Calculated properties

Calculations on MnCoAl (I4mm) (transition: Curie) with r²SCAN linear response yield a mean-field T_C from linear-response exchange parameters of 1569 K, a Curie-Weiss temperature from linear response of 576 K, a spin-wave bandwidth (linear response) of 1001 meV and a spin wave stiffness coefficient calculated by the linear-response method of 352 meV Å².